Calculated properties

transition-state theory on optB88-vdW//r2SCAN+rVV10 gives triethylaluminium adsorbed on a full inhibitor layer of (dimethylamino)trimethylsilane (bound by SiMe3(NMe2) → SiC5H14N* + ½ H2; 1.9 per nm²) on clean Ru(0001) (1.57 nm² supercell, gas pressure 10 Pa) (remark: not checked against measurements; the inhibitors move aside, over an unknown barrier; with estimated vibrations) a log10(equilibrium coverage) of the molecularly adsorbed species at 250 °C, as a fraction of sites and with reactions neglected of -5.6.
transition-state theory on optB88-vdW//r2SCAN+rVV10 gives Mo(CO)6 adsorbed on a full inhibitor layer of acetic acid (bound by AcOH + OH* → C2H3O2* + H2O; 5.4 per nm²), less one molecule per cell, on amorphous Al$_2$O$_3$ with 7.2×10¹⁴ OH/cm² (1.11 nm² supercell, gas pressure 10 Pa) (remark: not checked against measurements; one patch of a glass that a learned potential made; the reference layer relaxed to a lower form; the slab has a lower form; with estimated vibrations) a log10(equilibrium coverage) of the molecularly adsorbed species at 250 °C, as a fraction of sites and with reactions neglected of -4.9.
transition-state theory on optB88-vdW//r2SCAN+rVV10 predicts that bis(cyclopentadienyl)dimethylhafnium adsorbed on a full inhibitor layer of (dimethylamino)trimethylsilane (bound by SiMe3(NMe2) → SiC5H14N* + ½ H2; 2.0 per nm²) on clean W(110) (1.48 nm² supercell, gas pressure 10 Pa) (remark: not checked against measurements; with estimated vibrations) has a log10(equilibrium coverage) of the molecularly adsorbed species at 250 °C, as a fraction of sites and with reactions neglected of -6.9.
transition-state theory on optB88-vdW//r2SCAN+rVV10 gives H2 adsorbed on a full inhibitor layer of acetic acid (bound by AcOH + OH* → C2H3O2* + H2O; 4.1 per nm²) on amorphous TiO2 with 4.1 OH per nm² (1.46 nm² cell, gas at 10 Pa) (remark: r2SCAN+rVV10 missed its lab check on layers' densities and losses; one patch of a glass that a learned potential made) a log10(equilibrium coverage) of the molecularly adsorbed species at 250 °C, as a fraction of sites and with reactions neglected of -7.6.
transition-state theory on r2SCAN+rVV10 predicts that tetrakis(dimethylamido)molybdenum adsorbed on bare TiN(100) (1.16 nm² cell, gas at 10 Pa) (remark: not checked against measurements; crowded by its periodic images) has a log10(equilibrium coverage) of the molecularly adsorbed species at 250 °C, as a fraction of sites and with reactions neglected of 0.0.
transition-state theory on ωB97M-V//r2SCAN+rVV10 gives p-toluidine adsorbed on amorphous HfO$_2$ with 6.7×10¹⁴ OH/cm² (1.19 nm² supercell, gas pressure 10 Pa) (remark: not checked against measurements; one patch of a glass that a learned potential made) a log10(equilibrium coverage) of the molecularly adsorbed species at 250 °C, as a fraction of sites and with reactions neglected of -0.2.
transition-state theory on HSE06-D3(BJ)//r2SCAN+rVV10 gives methanethiol adsorbed on amorphous Si$_3$N$_4$ surface with 4.3 NH$_2$ nm⁻² and 4.3 NH nm⁻² (1.16 nm² supercell, gas pressure 10 Pa) (remark: not checked against measurements; one patch of a glass that a learned potential made; the slab has a lower form) a log10(equilibrium coverage) of the molecularly adsorbed species at 250 °C, as a fraction of sites and with reactions neglected of -5.6.
transition-state theory on optB88-vdW//r2SCAN+rVV10 predicts that tetrakis(tert-butoxo)hafnium adsorbed on clean Pt(111) (1.67 nm² supercell, gas pressure 10 Pa) (remark: not checked against measurements; its electronic state is in doubt) has a log10(equilibrium coverage) of the molecularly adsorbed species at 250 °C, as a fraction of sites and with reactions neglected of 0.0.
transition-state theory on ωB97M-V//r2SCAN+rVV10 predicts that bis(ethylcyclopentadienyl)ruthenium adsorbed on hydroxylated monoclinic ZrO$_2$ ($\bar{1}$11) surface with a bridging OH density of 4.5 nm⁻² (1.33 nm² supercell, gas pressure 10 Pa) (remark: not checked against measurements) has a log10(equilibrium coverage) of the molecularly adsorbed species at 250 °C, as a fraction of sites and with reactions neglected of -3.3.
transition-state theory on optB88-vdW//r2SCAN+rVV10 predicts that MoO2Cl2 adsorbed on a full inhibitor layer of (dimethylamino)trimethylsilane (bound by SiMe3(NMe2) → SiC3H9* + C2H6N*; 0.7 per nm²) on dried a-SiO$_2$ with strained, exposed Si sites and 1.4 free OH/nm² (1.45 nm² supercell, gas pressure 10 Pa) (remark: not checked against measurements; one patch of a glass that a learned potential made; the slab has a lower form; with estimated vibrations) has a log10(equilibrium coverage) of the molecularly adsorbed species at 400 °C, as a fraction of sites and with reactions neglected of -5.9.
transition-state theory on rev-vdW-DF2//r2SCAN+rVV10 gives tricarbonyl(trimethylenemethane)ruthenium adsorbed on a full inhibitor layer of aniline (bound by aniline → C6H6N* + ½ H2; 5.4 per nm²), less one molecule per cell, on clean Cu(111) (1.48 nm² supercell, gas pressure 10 Pa) (remark: not checked against measurements; with estimated vibrations) a log10(equilibrium coverage) of the molecularly adsorbed species at 250 °C, as a fraction of sites and with reactions neglected of -10.4.
transition-state theory on r2SCAN+rVV10 predicts that bis(ethylcyclopentadienyl)ruthenium adsorbed on a full inhibitor layer of trimethoxy(propyl)silane (bound by Si(nPr)(OMe)3 → SiC5H13O2* + CH2O* + ½ H2; 2.0 per nm²) on clean Mo(110) (1.54 nm² supercell, gas pressure 10 Pa) (remark: not checked against measurements; with estimated vibrations) has a log10(equilibrium coverage) of the molecularly adsorbed species at 250 °C, as a fraction of sites and with reactions neglected of -7.6.
transition-state theory on rev-vdW-DF2//r2SCAN+rVV10 gives bis(cyclopentadienyl)cobalt adsorbed on a full inhibitor layer of (dimethylamino)trimethylsilane (bound by SiMe3(NMe2) → SiC5H14N* + ½ H2; 2.0 per nm²), less one molecule per cell, on clean Co(0001) (1.47 nm² supercell, gas pressure 10 Pa) (remark: not checked against measurements; with estimated vibrations) a log10(equilibrium coverage) of the molecularly adsorbed species at 250 °C, as a fraction of sites and with reactions neglected of -2.3.
transition-state theory on ωB97M-V//r2SCAN+rVV10 predicts that tetrakis(dimethylamido)hafnium adsorbed on a full inhibitor layer of ethanol (bound by EtOH + OH* → C2H5O* + H2O; 4.7 per nm²), less one molecule per cell, on amorphous Ta$_2$O$_5$ with 4.7×10¹⁴ OH/cm² (1.27 nm² supercell, gas pressure 10 Pa) (remark: not checked against measurements; one patch of a glass that a learned potential made; the slab has a lower form; with estimated vibrations) has a log10(equilibrium coverage) of the molecularly adsorbed species at 250 °C, as a fraction of sites and with reactions neglected of -0.8.
transition-state theory on ωB97M-V//r2SCAN+rVV10 predicts that MoO2Cl2 adsorbed on a full inhibitor layer of butylphosphonic acid (bound by BuPO3H2 + OH* → PC4H10O3* + H2O; 3.4 per nm²), less one molecule per cell, on amorphous MoO$_3$ slab with a surface OH density of 4.1 per nm², modeling the native oxide on molybdenum (1.46 nm² supercell, gas pressure 10 Pa) (remark: not checked against measurements; one patch of a glass that a learned potential made; the reference layer relaxed to a lower form; with estimated vibrations) has a log10(equilibrium coverage) of the molecularly adsorbed species at 400 °C, as a fraction of sites and with reactions neglected of -8.5.
transition-state theory on rev-vdW-DF2//r2SCAN+rVV10 predicts that tricarbonyl(trimethylenemethane)ruthenium adsorbed on a full inhibitor layer of (dimethylamino)trimethylsilane (bound by SiMe3(NMe2) → SiC3H9* + C2H6N*; 1.3 per nm²), less one molecule per cell, on clean C54-TiSi$_2$(001) surface (1.57 nm² supercell, gas pressure 10 Pa) (remark: not checked against measurements; the adsorbed molecule has taken so much charge that it has all but reacted; the slab has a lower form; with estimated vibrations) has a log10(equilibrium coverage) of the molecularly adsorbed species at 250 °C, as a fraction of sites and with reactions neglected of 0.0.